orthorhombic indium(I) bromide [Cmcm]
functional: r²SCAN
static dielectric constant: 54.8
lab value: static permittivity 34.7